Computed values

Crystal  Symmetry  Functional  Net magnetic moment [μB per atom]
CsNiCl₃  P6₃/mmc  DFT (LDA)  0.4